Calculated properties

compound	space group	system	method	E_strain [meV atom⁻¹]	avg. in-plane stress (+ = tension) [GPa]
ordered ZnS₀.₅Se₀.₅	P-4m2, tetragonal	ε_biax = +3% in the (001) plane	PET-OMAD-S (machine-learned potential)	9.396	2.335
KF	Fm-3m, cubic	ε_biax = -1.5% in the (001) plane	PW91	1.938	-1.152